Computed values

When the dilute limit of Pt doping in cubic Laves phase LaNi₂ is calculated with r²SCAN (remark: it replaces Ni), the heat of solution ΔH_sol at the solubility limit is 0.49 eV and the ΔV on adding the solute is 6.6 Å³ per solute atom.

We ran r²SCAN on the dilute limit of Bi doping in titanium ruthenium oxide TiRu₃O₈ (space group Immm) (remark: it replaces Ru) and found that its heat of solution ΔH_sol at the solubility limit is 1.42 eV and its ΔV on adding the solute is 10.3 Å³ per solute atom.

When the dilute limit of Sn doping in L12 Ni₃Pt (space group Pm3̄m) is calculated with r²SCAN (remark: it replaces Pt), the heat of solution ΔH_sol at the solubility limit is 0.59 eV and the ΔV on adding the solute is 4.1 Å³ per solute atom.

We ran r²SCAN on the dilute limit of Sn doping in ruthenium zinc antimonide Ru₉Zn₇Sb₈ (space group Fm3̄m) (remark: it replaces Sb) and found that its heat of solution ΔH_sol at the solubility limit is 0.32 eV and its ΔV on adding the solute is 0.9 Å³ per solute atom.

When the dilute limit of As doping in zirconium tantalum ruthenium silicide Zr₂TaRu₅Si₂ (space group P4/mbm) is calculated with r²SCAN (remark: it replaces Si), the heat of solution ΔH_sol at the solubility limit is 1.10 eV and the ΔV on adding the solute is 3.5 Å³ per solute atom.

We ran r²SCAN on the dilute limit of Ga doping in Ca-Pt compound CaPt₂ (space group P6₃/mmc) (remark: it replaces Pt) and found that its heat of solution ΔH_sol at the solubility limit is 0.24 eV and its ΔV on adding the solute is -0.3 Å³ per solute atom.

When the dilute limit of Mn doping in merenskyite (PdTe₂) is calculated with r2SCAN+rVV10 (remark: it replaces Pd), the heat of solution ΔH_sol at the solubility limit is 0.23 eV, the ΔV on adding the solute is -0.1 Å³ per solute atom and the solute magnetic moment is 3.8 Bohr magnetons.

We ran r²SCAN on a dilute Au solute in hexagonal Mn3Sn (space group P63/mmc) (remark: it replaces Sn) and found that its heat of solution ΔH_sol at the solubility limit is 0.47 eV and its ΔV on adding the solute is -2.3 Å³ per solute atom.

We ran r²SCAN on the dilute limit of Mn doping in Co-Al compound Co₂Al₅ (space group P6₃/mmc) (remark: it replaces Co) and found that its heat of solution ΔH_sol at the solubility limit is 0.32 eV, its ΔV on adding the solute is 3.8 Å³ per solute atom and its solute magnetic moment is 2.3 Bohr magnetons.

We ran r²SCAN on the dilute limit of Pd doping in titanium niobium nitride TiNbN₂ (space group P4/mmm) (remark: it replaces Nb) and found that its heat of solution ΔH_sol at the solubility limit is 2.35 eV and its ΔV on adding the solute is 2.6 Å³ per solute atom.

When a dilute Sn solute in HoMn4Al8 (space group I4/mmm) is calculated with r²SCAN (remark: it replaces Al), the heat of solution ΔH_sol at the solubility limit is 0.69 eV and the ΔV on adding the solute is 7.5 Å³ per solute atom.

We ran r²SCAN on the dilute limit of Si doping in Ti-Al compound TiAl₃ (space group I4/mmm) (remark: it replaces Al) and found that its heat of solution ΔH_sol at the solubility limit is 0.01 eV and its ΔV on adding the solute is -3.5 Å³ per solute atom.

When a dilute Se solute in Mn3Sn2 (space group Pnma) is calculated with r²SCAN (remark: it replaces Sn), the heat of solution ΔH_sol at the solubility limit is 1.58 eV and the ΔV on adding the solute is 1.7 Å³ per solute atom.

We ran r2SCAN+rVV10 on the dilute limit of P doping in 1T-TiTe₂ (space group P3̄m1) (remark: it replaces Te) and found that its heat of solution ΔH_sol at the solubility limit is 0.84 eV and its ΔV on adding the solute is -4.0 Å³ per solute atom.

When the dilute limit of Zr doping in C40 TaSi₂ is calculated with r²SCAN (remark: it replaces Ta), the heat of solution ΔH_sol at the solubility limit is 0.52 eV, the ΔV on adding the solute is 5.5 Å³ per solute atom and the strongest solute–vacancy binding energy among neighboring sites is 0.01 eV.

We ran r²SCAN on the dilute limit of Ta doping in Zr-Rh-Sn compound ZrRhSn (space group P6̄2c) (remark: it replaces Zr) and found that its heat of solution ΔH_sol at the solubility limit is 0.76 eV and its ΔV on adding the solute is -4.2 Å³ per solute atom.